Calculated properties

PBE run on LiB9 (P63/mmc) finished: ΔE_f = 0.20 eV/atom
r²SCAN+D3 run on RbOH (Cmc21) finished: ΔE_f = -1.46 eV/atom; vs observed: RbOH (P21/m): formation enthalpy -98.9 kcal/mol (298 K)
r²SCAN run on Cs2KCd3 (P6_3/mmc) finished: ΔE_f = 0.02 eV/atom
r²SCAN+rVV10 run on Ba2SeI2 (R-3m) finished: ΔE_f = -2.13 eV/atom
r²SCAN+rVV10 run on TlSbSe2 (P2_1/c) finished: ΔE_f = -0.35 eV/atom
r²SCAN+rVV10 run on NSCl (Immm) finished: ΔE_f = 0.45 eV/atom
r²SCAN+rVV10 run on Ba3MnSe5 (P6_3/m) finished: ΔE_f = -1.80 eV/atom
r²SCAN+D4 run on HfTeSe (P3m1) finished: ΔE_f = -1.26 eV/atom
r²SCAN+rVV10 run on Na2CrTe2 (C2/m) finished: ΔE_f = -0.73 eV/atom
r²SCAN run on MgZrRuIn (F-43m) finished: ΔE_f = -0.26 eV/atom
r²SCAN run on NaW2O6 (P4/mmm) finished: ΔE_f = -2.34 eV/atom
r²SCAN run on ZrPtBe2 (Fm-3m) finished: ΔE_f = -0.58 eV/atom
PBE run on NaB2F7 (Cc) finished: ΔE_f = -2.89 eV/atom
r²SCAN run on KPdRhF6 (R3) finished: ΔE_f = -1.95 eV/atom
r²SCAN+rVV10 run on NiAsTe (P2_13) finished: ΔE_f = -0.22 eV/atom
r²SCAN+rVV10 run on RbHfO2F (Pmma) finished: ΔE_f = -3.45 eV/atom